Crystal  Space group  Case  Functional  Density of states within about 0.2 eV of the Fermi energy [states/eV per atom]
Sc3SbSe2  Immm  at 0.5 GPa  LDA  0.551